First-principles data

- Al4SbAs3 (P-42m), neutral Al-on-As antisite (site 2 of 2), under +1.5% of biaxial strain in the (001) plane, 64-atom cell: r2SCAN+D4 highest spin magnetic moment among all atomic sites 0.250 Bohr magnetons